{"formula": "Sr5CaCd4", "sg": "P4/mmm", "case": "-1% biaxial strain in the (001) plane", "xc": "r²SCAN", "average DOS within approximately ±0.2 eV of the Fermi level [states/eV per atom]": 0.792, "energy relative to the unstrained structure [meV atom⁻¹]": 1.222, "avg. in-plane stress (+ = tension) [GPa]": -0.452}